First-principles data

Compound; Symmetry; Method; Calculated SOC-corrected band gap [eV]
Nb2Ni2Pt; P4/mbm; r²SCAN; 0.00
BaTe6; P2_1/m; HSE06; 0.00
Sr2AgAu; P21/m; r²SCAN; 0.00
Ba5SnGe2; I4/mcm; r²SCAN; 0.00
La2Pt5Zn5; Pmmm; r²SCAN; 0.00
Ca5Al5Bi; P-6m2; r²SCAN; 0.00
RhAu2Zn3; P4/mmm; r²SCAN; 0.00
Li3Pa3USe8; R-3m; r²SCAN; 0.00
CeTe2; P4/nmm; r2SCAN+rVV10; 0.00
Ti3AuC; P2_1/m; r²SCAN; 0.00
Sc4Rh3Pt; R-3m; r²SCAN; 0.00
PdPtB; Pmn21; r²SCAN; 0.00
La3Au2N; C2/c; r²SCAN; 0.00
NiRuSn4; I4/mcm; r²SCAN; 0.00
K2Cu5Te5; Cmcm; HSE06; 0.00
CsAuHg; Pmma; r²SCAN; 0.00
CsAuCmTe3; Cmcm; r2SCAN+rVV10; 0.00
ZrAu6In; C2/m; r²SCAN; 0.00
Ca4AuN2; Cmcm; HSE06; 0.00
Mg4RhIrGe2; P-6m2; r²SCAN; 0.00
Cs4YAc3O8; R-3m; HSE06; 3.25
CeHf7O16; P-1; HSE06; 3.74
La6Pt3C; P2_1/c; r²SCAN; 0.00
BaPdAuBi2; P2_1/m; r2SCAN+rVV10; 0.00